LiMnSbO [Pmma] / PBEsol / formation energy: -1.0 eV/atom
In3Te4 [R-3m], +0.8% uniaxial strain along [1-100] / r2SCAN+D3(BJ) / mean transverse strain: -0.247 %
monoclinic TaNaI6 [C2/m] / r2SCAN+rVV10 / calculated band gap: 1.3 eV
trigonal Pb2Zr3HfAs2 [P-3m1], P-3m1-ordered, unlike-pair fraction 0% / PET-OMat-S (machine-learned potential) / energy relative to the P3m1 order: 1.527 meV/atom
tetragonal WTa2Ge2 [P4/mbm], -1.5% isotropic strain within the (001) plane / PBEsol / density of states within about 0.2 eV of the Fermi level: 0.526 states/eV per atom / energy relative to the unstrained cell: 7.993 meV/atom / mean in-plane stress, positive in tension: -5.282 GPa
Fe3Al2Si [P-3m1], +2% biaxial strain in the (0001) plane / SevenNet-l3i5 (machine-learned potential) / energy relative to the unstrained cell: 13.04 meV/atom / mean in-plane stress, positive in tension: 9.050 GPa
triclinic CrCuCl3Br [P1] / HSE06 (remark: not the ground state) / calculated band gap: 1.9 eV
Ca2CoNi3P4 [P-4m2] / r²SCAN / density of states within about 0.2 eV of the Fermi level: 0.458 states/eV per atom / spin polarisation near the Fermi level: -7.40 % / largest spin moment on one atom: 1.216 μB